DFT results

Al4Ga (I4/m); HSE; lowest ω$_{opt}$(Γ) (< 0 if imaginary) 133.3 cm-1
Sc$_{2}$InAlN$_{4}$ (C2/m), -0.8% uniaxial strain along [100]; GGA-PBEsol; lowest ω$_{opt}$(Γ) (< 0 if imaginary) 153.3 cm-1